DFT results

HSE predicts that Ba2CaMnO6 in C2/c has a calculated energy band gap of 0.1 eV.
r²SCAN predicts that ZrNi15Sn4 in P4/mmm has a N(EF) with SOC of 0.41 per eV per atom.